Simulation summary

r²SCAN+SOC predicts that ZnCr₂SnO₆ (R3, no. 146) has a magnetic anisotropy constant K of 0.022 MJ/m³ and an anisotropy energy E_ani of 0.0071 meV per magnetic atom.
r²SCAN+SOC predicts that Mn₃VS₆ (R3, no. 146) has a magnetic anisotropy constant K of 0.043 MJ/m³ and an anisotropy energy E_ani of 0.012 meV per magnetic atom.
r²SCAN+SOC gives rutile-like MnC₄N₆ a magnetic anisotropy constant K of 0.0097 MJ/m³ and an anisotropy energy E_ani of 0.010 meV per magnetic atom.
r²SCAN+SOC predicts that NbMnGa₂ (P4/mmm, no. 123) has a magnetic anisotropy constant K of 0.049 MJ/m³ and an anisotropy energy E_ani of 0.019 meV per magnetic atom.
r²SCAN+SOC predicts that RbMnGaF6 (P312) has a magnetic anisotropy constant K of -0.0086 MJ/m³ and an anisotropy energy E_ani of -0.0082 meV per magnetic atom.
r²SCAN+SOC predicts that CrNiPt₂ (I4/mmm, no. 139) has a magnetic anisotropy constant K of 0.27 MJ/m³ and an anisotropy energy E_ani of 0.046 meV per magnetic atom.
r²SCAN+SOC gives Cr₂MnGa (Imm2, no. 44) a magnetic anisotropy constant K of 0.12 MJ/m³ and an anisotropy energy E_ani of 0.014 meV per magnetic atom.
r²SCAN+SOC predicts that Mn₅Co (C2/m, no. 12) has a magnetic anisotropy constant K of 0.23 MJ/m³ and an anisotropy energy E_ani of 0.020 meV per magnetic atom.
r²SCAN+SOC predicts that TiVCr (I4mm, no. 107) has a magnetic anisotropy constant K of -0.080 MJ/m³ and an anisotropy energy E_ani of -0.011 meV per magnetic atom.
r²SCAN+SOC predicts that LiGdSe₂ (R3̄m, no. 166) has a magnetic anisotropy constant K of 0.14 MJ/m³ and an anisotropy energy E_ani of 0.085 meV per magnetic atom.
r²SCAN+SOC gives Cr₂NiPd₉ (P4/mmm, no. 123) a magnetic anisotropy constant K of 0.063 MJ/m³ and an anisotropy energy E_ani of 0.023 meV per magnetic atom.
r²SCAN+SOC predicts that Fe₆GaB₂ (Immm, no. 71) has a magnetic anisotropy constant K of 0.29 MJ/m³, an anisotropy energy E_ani of 0.028 meV per magnetic atom, a μ₀H_a of 0.41 T, a magnetic hardness parameter of 0.34 and a BH_max limit of 451 kJ/m³.
r²SCAN+SOC predicts that CrCoB (Pnma, no. 62) has a magnetic anisotropy constant K of 0.23 MJ/m³ and an anisotropy energy E_ani of 0.039 meV per magnetic atom.
r²SCAN+SOC gives Cr3Ir (Pm-3n) a magnetic anisotropy constant K of -2.25 MJ/m³ and an anisotropy energy E_ani of -0.25 meV per magnetic atom.
r²SCAN+SOC predicts that Ti₃Co₂ (P4/mmm, no. 123) has a magnetic anisotropy constant K of -0.021 MJ/m³ and an anisotropy energy E_ani of -0.0047 meV per magnetic atom.
r²SCAN+SOC gives Co13Zn3 (Amm2) a magnetic anisotropy constant K of 0.43 MJ/m³, an anisotropy energy E_ani of 0.037 meV per magnetic atom, a μ₀H_a of 0.68 T, a magnetic hardness parameter of 0.47 and a BH_max limit of 483 kJ/m³.